Calculated properties

Task: estimate the r2SCAN meta-GGA result for the (100) facet of Ir$_{2}$(SO$_{4}$)$_{3}$ (iridium(III) sulfate) (No. 230).
Answer: E$_{surf}$ 0.89 J/m2

Q: What does r2SCAN meta-GGA give for the (110) facet of Ti$_{2}$ReBe (No. 123)?
A: The E$_{surf}$ is 2.66 J/m2.

Q: What does r2SCAN meta-GGA give for the (01$\bar{1}$5) facet of MgMnO$_{3}$ (No. 161) (remark: may be polar)?
A: The E$_{surf}$ is 1.75 J/m2.

Task: estimate the r2SCAN+rVV10 result for the (011) facet of Sc$_{2}$HfGe$_{4}$Se$_{9}$ (No. 2).
Answer: E$_{surf}$ 0.31 J/m2

Q: What does r2SCAN+rVV10 give for the (10$\bar{3}$) facet of BaRh$_{2}$Bi$_{2}$ (No. 11)?
A: The E$_{surf}$ is 0.94 J/m2.

Task: estimate the r2SCAN meta-GGA result for the (10$\bar{1}$0) facet of Ac$_{2}$Ti$_{3}$O$_{9}$ (No. 164) (remark: may be polar).
Answer: E$_{surf}$ 1.97 J/m2

Task: estimate the r2SCAN meta-GGA result for the (101) surface of Hf2ZrTi2Os5Ir5Al5 (I-4m2) (remark: may be polar).
Answer: E$_{surf}$ 2.90 J/m2

Q: What does r2SCAN+rVV10 give for the (010) facet of Ra$_{2}$Nb$_{2}$O$_{7}$ (No. 36)?
A: The E$_{surf}$ is 0.46 J/m2.

Q: What does r2SCAN meta-GGA give for the (100) facet of Sr$_{2}$AlCrO$_{5}$ (No. 46) (remark: perhaps lowered by a distortion)?
A: The E$_{surf}$ is 1.34 J/m2.

Task: estimate the r2SCAN meta-GGA result for the (0001) surface of TiAl3 (R-3m).
Answer: E$_{surf}$ 1.07 J/m2

Q: What does r2SCAN meta-GGA give for the (130) facet of HfTa$_{3}$Si$_{2}$ (No. 65)?
A: The E$_{surf}$ is 2.65 J/m2.

Task: estimate the r2SCAN meta-GGA result for the (011) facet of Ni$_{3}$In$_{6}$Te (No. 42) (NSP calculation).
Answer: E$_{surf}$ 0.59 J/m2

Task: estimate the r2SCAN meta-GGA result for the (411) facet of Pa$_{3}$P$_{4}$ (No. 220).
Answer: E$_{surf}$ 1.52 J/m2

Task: estimate the r2SCAN meta-GGA result for the (011) surface of Y3NbO7 (C2221).
Answer: E$_{surf}$ 0.87 J/m2

Task: estimate the r2SCAN meta-GGA result for the (010) surface of Pd2AlSi (P21).
Answer: E$_{surf}$ 1.14 J/m2

Task: estimate the r2SCAN+rVV10 result for the (111) facet of Ni$_{2}$SnAs (No. 57) (NSP calculation).
Answer: E$_{surf}$ 1.35 J/m2

Task: estimate the r2SCAN meta-GGA result for the (021) facet of V$_{3}$Be$_{2}$Si (No. 63).
Answer: E$_{surf}$ 3.03 J/m2

Q: What does r2SCAN meta-GGA give for the (100) facet of CoPt (No. 129)?
A: The E$_{surf}$ is 2.09 J/m2.

Q: What does DFT-LDA give for the (10-10) surface of HgSc2Hf2N3 (P63/mmc)?
A: The E$_{surf}$ is 1.84 J/m2.

Task: estimate the r2SCAN meta-GGA result for the (103) surface of Ti2Co2GeTe (I-42d) (no spin).
Answer: E$_{surf}$ 2.05 J/m2

Task: estimate the r2SCAN meta-GGA result for the (110) facet of Mg$_{4}$TiO$_{5}$ (No. 139).
Answer: E$_{surf}$ 1.08 J/m2

Q: What does r2SCAN meta-GGA give for the (221) facet of Cd$_{3}$GeTe$_{4}$ (No. 215) (remark: may be polar)?
A: The E$_{surf}$ is 0.28 J/m2.

Task: estimate the r2SCAN meta-GGA result for the (101) facet of BaCoGaGe$_{2}$ (No. 107).
Answer: E$_{surf}$ 0.87 J/m2

Task: estimate the r2SCAN meta-GGA result for the (112) facet of TlPd$_{2}$O$_{4}$ (No. 88).
Answer: E$_{surf}$ 1.46 J/m2

Q: What does r2SCAN+rVV10 give for the (110) facet of ZnSeO$_{3}$ (zinc selenite) (No. 62)?
A: The E$_{surf}$ is 0.59 J/m2.

Task: estimate the r2SCAN meta-GGA result for the (11$\bar{1}$) facet of TaW$_{2}$Mo (No. 12).
Answer: E$_{surf}$ 3.26 J/m2

Task: estimate the r2SCAN meta-GGA result for the (010) facet of TiNb$_{3}$Re$_{2}$B$_{4}$ (No. 63).
Answer: E$_{surf}$ 3.60 J/m2

Q: What does DFT-LDA give for the (331) surface of LaPt4Hg (F-43m)?
A: The E$_{surf}$ is 1.79 J/m2.

Q: What does r2SCAN meta-GGA give for the (112) surface of Ba3O(CO4) (I4/mcm) (another cut) (remark: may be polar)?
A: The E$_{surf}$ is 1.10 J/m2.

Q: What does r2SCAN meta-GGA give for the (30$\bar{2}$) facet of SrCa$_{2}$N$_{2}$ (No. 12)?
A: The E$_{surf}$ is 0.68 J/m2.

Q: What does DFT (PBEsol) give for the (001) facet of Ta$_{3}$VP$_{4}$ (No. 25)?
A: The E$_{surf}$ is 2.34 J/m2.

Q: What does r2SCAN meta-GGA give for the (012) facet of Mg$_{2}$Cu (No. 70)?
A: The E$_{surf}$ is 1.05 J/m2.